Crystal & Case & Method & Remark & Highest occupied level of the slab (before the step, relative to vacuum) [eV] & Lowest unoccupied level of the slab (before the step, relative to vacuum) [eV] & Change in the cell's outward dipole (at the transition state, from the surface before the step) [e Å] \\
\hline
a-SiO2 with a surface Si-CH3 concentration of 4.1 × 10¹⁴ cm⁻² & etch step (*O)3Si(CH3) + HF(g) + H2O(g) → (*O)3SiF + CH4(g) + H2O(g) (HF replacing CH3, with H2O as the proton's relay), at the Si that starts bonded to O at 1.61, O at 1.64, O at 1.66 and C at 1.84 Å, whose 1.84 Å bond breaks, 1.45 nm² cell & r2SCAN+rVV10 & one patch of a glass that a learned potential made; one site of one small amorphous model & -7.25 & -1.11 & 0.35 \\